Simulation summary

With r2SCAN-D4//ωB97X-D3(BJ), we obtain for the gas-phase dissociation Hdmpd → (CH3)2CCHCCH2 + CH3 (parent molecule: 2,4-dimethyl-1,3-pentadiene) (remark: not checked against measurements) a bond dissociation energy (BDE) at 0 K of 3.20 eV.